DFT results

Compound	Case	Functional	Remark	Magnitude of the vacuum potential step across the slab [eV]
slab model of the antipolar orthorhombic Pbca HfO2 (210) surface (free-standing, 8 cation layers)	indexed on a 10.0 × 5.2 × 5.0 Å cell, with 3 H2O taken up on each face per 73 Å² cell	PBEsol on r2SCAN+rVV10 geometries	not checked against measurements; sensitive to the arrangement of H	0.01